| compound | space group | case | theory | remark | net p spin on the atom (in its PAW sphere) [electrons] |
|---|---|---|---|---|---|
| hafnium(IV) oxide | Pca2₁ | complex of Ta incorporated on the Hf sublattice and Al incorporated on the Hf sublattice, charge +1, spin 1/2, about C1 symmetry, nucleus: O with 1 Al at 1.96 Å and 2 Hf at 2.04 to 2.17 Å, 2.4 Å from the atom with the most spin | DFT-HSE06 | the electron may be partly the host's own | 0.131 |
| m-zirconium(IV) oxide | - | Ru incorporated on the Zr sublattice, charge -3, spin 1/2, about C1 symmetry, nucleus: O with 1 Ru at 2.06 Å and 3 Zr at 2.10 to 2.22 Å, 2.06 Å from the atom with the most spin | DFT-HSE06 | this charge is never the stable one | 0.022 |
| wurtzite aluminium nitride | P6₃mc | complex of Li incorporated on the Al sublattice and Ga incorporated on the Al sublattice, charge +1, spin 3/2, about Cs symmetry, nucleus: N with 3 Al at 1.87 Å and 1 Li at 2.01 Å, 3.28 Å from the atom with the most spin | DFT-HSE06 | - | 0.184 |
| alpha-quartz silicon(IV) oxide | P3₂21 | complex of S incorporated on the O sublattice and Mg incorporated on the Si sublattice, charge +1, spin 1/2, about C1 symmetry, nucleus: O with 1 Si at 1.59 Å and 1 Mg at 1.86 Å, 2.53 Å from the atom with the most spin | DFT-HSE06 | this charge is never the stable one | 0.100 |
| alpha-aluminum(III) oxide | R3̄c | complex of Mg incorporated on the Al sublattice and C incorporated on the Al sublattice, charge +1, spin 1/2, about C1 symmetry, nucleus: O with 2 Al at 1.82 to 1.91 Å and 1 Mg at 1.96 Å, with the most spin | DFT-HSE06 | - | 0.659 |
| beta-Ga2O3 | C2/m | Fe on Ga's site next to In on Ga's site, charge 0, spin 5/2, on the Ga site with 6 O at a mean 2.00 Å and the Ga site with 6 O at a mean 2.00 Å, about C1 symmetry, nucleus: O with 2 Ga at 1.84 Å and 1 Fe at 1.97 Å, 1.97 Å from the atom with the most spin | DFT-HSE06 | - | 0.079 |
| h-boron nitride | P6₃/mmc | complex of a N vacancy and Si incorporated on the B sublattice, at the measured lattice, charge +1, spin 1/2, about C2 symmetry, nucleus: N with 2 B at 1.44 to 1.47 Å and 1 Si at 1.71 Å, 2.83 Å from the atom with the most spin, mean of 2 alike | DFT-HSE06 | - | 0.015 |